crystal & theory & ΔE (vs. Pa$\bar{3}$ phase) [meV atom⁻¹] \\
\hline
rutile-type silicon(IV) oxide & PBEsol & -349.7 \\